Simulation summary

Compound	Symmetry	Method	Remark	Calculated band gap Eg [eV]
As3CrMn2	P2/m	hybrid DFT (HSE06)	-	0.00
Fe2NiTe2	Ibam	hybrid DFT (HSE06)	-	0.43
antiperovskite Ca3NP	Pnma	hybrid DFT (HSE06)	-	2.10
Ca3Ag3Zn2	Cmcm	DFT (r2SCAN)	-	0.00
Fe2Mn10Y	C2221	DFT (r2SCAN)	-	0.00
Cl5Cu4S2	P-1	DFT (r2SCAN)	-	0.00
AlGa2Hf2	C2/m	DFT (r2SCAN)	-	0.00
CsLiCuBr4	P-1	hybrid DFT (HSE06)	-	2.03
HfNbSn4	I4/mcm	DFT (r2SCAN)	-	0.00
NbRuSi2Y2	P-4m2	DFT (r2SCAN)	-	0.00
Ag3Br2F6Ni	C2/m	hybrid DFT (HSE06)	-	0.70
K2LiAgTe2	Ibam	r2SCAN+rVV10	-	2.04
RbAg2IrBr8	P-1	r2SCAN+rVV10	-	0.00
K2NpO6Sb	Fm-3m	hybrid DFT (HSE06)	-	2.10
C7H6N2	P21	hybrid DFT (HSE06)	-	4.23
Fr2HgPo2	C2/m	hybrid DFT (HSE06)	-	1.50
BaH2I	Amm2	hybrid DFT (HSE06)	-	4.06
BGa3N4	Cm	hybrid DFT (HSE06)	-	3.64
Bi2Cs2EuSr	P-4m2	hybrid DFT (HSE06)	-	1.35
CeO8P2Rb3	P-3m1	hybrid DFT (HSE06)	-	4.57
O12Os3Rb2U	C2	hybrid DFT (HSE06)	-	0.14
CsBa2PaS5	Immm	hybrid DFT (HSE06)	-	2.59
Cl4MnNa2	Cmmm	hybrid DFT (HSE06)	-	5.17
GaO3Rh	R-3	hybrid DFT (HSE06)	-	3.35
pyrochlore lutetium pyrogermanate	Fd-3m	GW (G₀W₀@r2SCAN)	-	5.90
Cr5S4	I4/m	DFT (r2SCAN)	-	0.00
Cl4CsNbO	C2	hybrid DFT (HSE06)	-	3.72
(NH4)2Nd2(CO3)(C2O4)3·2H2O	P-1	hybrid DFT (HSE06)	4f levels left out	4.92
AcBa2F8Tl	I-4m2	hybrid DFT (HSE06)	-	6.29
CP2Ti4	Pbam	DFT (r2SCAN)	-	0.00
Fr4TlBr5	I4	r2SCAN+rVV10	-	4.20
BiGaTe	Cm	hybrid DFT (HSE06)	-	1.50